[HSE06 hybrid DFT] Na2O8IBr (I-4m2): calculated smallest direct gap = 4.335 eV